compound & symmetry & system & experiment & functional & remark & result \\
\hline
PbSi3Ge4 & R3m & - & - & LAK & - & density of states within about 0.2 eV of the Fermi level 0.100 states/eV per atom \\
MoSnSSe3 & P3m1 & - & - & r2SCAN+rVV10 & - & density of states within about 0.2 eV of the Fermi level 0.250 states/eV per atom \\
Nb7Ge & Pm-3 & - & - & DFT-LDA & - & theoretical band gap 0.00 eV \\
LiNbOsGe & F-43m & - & - & MACE-MPA-0+D3(BJ) (machine-learned potential) & - & lowest optical phonon at the zone centre (negative if imaginary) 182.0 cm⁻¹ \\
PbHg2ZnS4 & Pmm2 & - & - & DFT (PBEsol) & - & highest zone-centre vibration of the computed cell 310.0 cm⁻¹ \\
ordered Sc0.2Ga0.4Al0.4N & R3m & - & - & HSE06 hybrid DFT & - & theoretical band gap 3.78 eV \\
HfWSe2Te2 & P3m1 & - & - & rVV10 & - & density of states within about 0.2 eV of the Fermi level 0.344 states/eV per atom; shear modulus (Hill average) 13.79 GPa; Young's modulus (Hill average) 36.75 GPa; elastic constant C11 73.01 GPa; elastic constant C12 41.50 GPa; elastic constant C13 16.82 GPa \\
orthorhombic HgO & - & [100], [001] shear strain component = +2.25% & - & HSE06+D3 & without LO-TO splitting & highest zone-center phonon frequency 620 cm⁻¹ \\
Heusler TiCu2Al & - & uniaxially strained by -1.5% along [110] & - & DFT-LDA & - & density of states within about 0.2 eV of the Fermi level 0.404 states/eV per atom; mean Fermi velocity 5.126 10⁵ m/s; energy relative to the unstrained cell 1.463 meV/atom; uniaxial stress, positive in tension -2.561 GPa \\
Hg3Zn3SeS3Te2 & Cm & - & - & DFT (PBEsol) & - & transverse speed of sound in a polycrystal 1.716 km/s; elastic Debye temperature 194.8 K \\
Zr2PdNi3Al2 & P3m1 & - & - & DFT (PBEsol) & - & resistivity at 300 K 25.0 μΩ cm \\
TiN & P63/mmc & starting prototype: wurtzite & TiN (Fm-3m): plasma energy 7 eV & MS-PBEl & - & density of states within about 0.2 eV of the Fermi level 0.490 states/eV per atom; mean Fermi velocity 4.877 10⁵ m/s; Drude plasma energy (mean over directions) 5.548 eV; Drude plasma energy (in the basal plane) 5.185 eV; Drude plasma energy (along c) 6.210 eV; resistivity times mean free path, ρλ (mean over directions) 8.726 10⁻¹⁶ Ω m² \\
HfAu & P4/mmm & - & - & N12 & - & density of states within about 0.2 eV of the Fermi level 1.026 states/eV per atom; mean Fermi velocity 5.311 10⁵ m/s; Drude plasma energy (mean over directions) 6.930 eV; Drude plasma energy (in the basal plane) 7.332 eV; Drude plasma energy (along c) 6.045 eV; resistivity times mean free path, ρλ (mean over directions) 6.394 10⁻¹⁶ Ω m² \\
3R-MoS2 & - & - & MoS2 (P63/mmc): thermal conductivity 50 W/(m K) (multilayer, approximate), thermal conductivity 52 W/(m K) (in the basal plane, 298 K, few-layer, laser-power-dependent Raman) & rev-vdW-DF2 & - & lowest optical phonon at the zone centre (negative if imaginary) 281.2 cm⁻¹; mean lattice thermal conductivity at 300 K 61.10 W/(m K); lattice thermal conductivity across the c axis at 300 K 89.98 W/(m K); mean lattice thermal conductivity at 300 K with a single isotope of each element 72.25 W/(m K) \\
CdSiF6 & R-3 & - & - & DD-PBE0 & - & theoretical band gap 11.42 eV \\
TiRh5 & Cmmm & - & - & PET-MAD-S 1.6 (machine-learned potential) & without LO-TO splitting & highest zone-center phonon frequency 245 cm⁻¹ \\